La2CuS4 in P21/m
functional: r2SCAN meta-GGA
stiffness coefficient c11: 112 GPa
stiffness coefficient c12: 46.2 GPa
stiffness coefficient c13: 49.3 GPa
stiffness coefficient c22: 115 GPa
stiffness coefficient c23: 42.5 GPa
stiffness coefficient c33: 139 GPa

Mg2AsN3 in Cmc21
functional: r2SCAN meta-GGA
bulk modulus K: 141 GPa

Mn2VSe6 in C2/m
functional: r²SCAN+rVV10
μ_0M_s: 0.43 T
DOS spin polarization at EF: 70 %

In2Pt9Zr in P4/mmm
functional: r2SCAN meta-GGA
⟨V_Bader⟩(Zr): 11.3 Å3
⟨V_Bader⟩(Pt): 17.5 Å3
⟨V_Bader⟩(In): 12.9 Å3

In2RuSc5 in Pbam
functional: r2SCAN meta-GGA
average Sc Bader charge: 1.36 e
average Ru Bader charge: -2.87 e
average In Bader charge: -1.95 e

stannite SnCdAg2Se4
functional: r²SCAN+rVV10
hole eff. mass (ab plane): 0.62 m_0
mh* (∥ c): 0.72 m_0

Bi2YTl3Te6 in C2/m
functional: r²SCAN+rVV10
Y–Te nearest-neighbor distance: 3.10 Å
Bi–Te nearest-neighbor distance: 3.14 Å
Tl–Te nearest-neighbor distance: 3.39 Å

C28H34CuN4O6 in P-1
functional: r²SCAN+rVV10
N–Cu nearest-neighbor distance: 1.97 Å